r²SCAN predicts that TlIF4 [I4/mcm] has a ΔHf of -1.64 eV/atom. r²SCAN gives BeThF6 [Fm-3m] a magnetic moment per atom of 0.00 Bohr magnetons per atom. r²SCAN predicts that RbLi6NbO6 [R-3m, rhombohedral] has a calculated direct gap Eg^dir of 4.41 eV. PBE gives Rb2PtAs2 [Cmcm] a V/N of 32.1 Å^3/atom. r²SCAN predicts that ZrPd2Be [Fm-3m, cubic] has a ΔHf of -0.49 eV/atom. r²SCAN predicts that Na2MnH2O [Cc, monoclinic] has a max. atomic moment of 3.43 μ_B, a magnetization of 0.00 T and an energetic preference for ferromagnetism over the lowest-lying alternative ordering of -205.4 meV per magnetic atom. r²SCAN predicts that GaAlP2 [R3m, rhombohedral] has a V/N of 20.4 Å^3/atom. LDA predicts that bismuth oxysulfide [I4/mmm, tetragonal] has a magnetic moment per atom of 0.00 Bohr magnetons per atom. G0W0 with spin-orbit coupling gives RbBiF6 [Fm-3m] a calculated VBM–CBM gap of 8.57 eV. r²SCAN gives HfPd2Zn [Fm-3m] a V/N of 16.0 Å^3/atom. r2SCAN+U gives Sr2MnPoO6 [Fm-3m, cubic] a magnetic moment per atom of 0.00 Bohr magnetons per atom. PBE gives ThI2Cl2 [I4122, tetragonal] a calculated direct gap Eg^dir of 2.56 eV. r2SCAN+U predicts that Ba2Ce2Th3O11 [R-3m, rhombohedral] has a V/N of 16.4 Å^3/atom. r²SCAN gives LaBeBO4 [P63, hexagonal] a ΔHf of -3.17 eV/atom. r²SCAN predicts that yttrium indium oxide [P63/mmc, hexagonal] has a ΔHf of -2.83 eV/atom. r²SCAN gives lithium ozonide [P42/ncm, tetragonal] a calculated VBM–CBM gap of 1.76 eV. r²SCAN predicts that PtIrF8 [P-1, triclinic] has a V/N of 12.6 Å^3/atom. r²SCAN gives Li3NbSiN4 [I-4] a V/N of 11.3 Å^3/atom. DD-r2SCANH with spin-orbit coupling predicts that mercuric chromate [Cmcm, orthorhombic] has a calculated VBM–CBM gap of 3.38 eV. an optimally tuned hybrid with spin-orbit coupling predicts that magnesium hexafluorozirconate [Fm-3m, cubic] has a calculated VBM–CBM gap of 12.94 eV. Experiment gives ZnS (phase not stated) a formation enthalpy of -206 kJ/mol (298 K). PBE predicts that 15R-ZnS [R3m] has a ΔHf of -0.82 eV/atom. r2SCAN+rVV10 predicts that Li2Ca(CO3)2 [R-3, rhombohedral] has a calculated density of 2.53 g/cm3, an energy above the lowest-energy combination of other phases of 40 meV/atom and a cohesive energy of 5.66 eV/atom. r²SCAN predicts that Li2Fe3Ni9BP6 [P-6] has a ΔHf of -0.56 eV/atom. r²SCAN predicts that Re2SiP2 [P-4c2, tetragonal] (treated as non-magnetic) has a V/N of 14.1 Å^3/atom.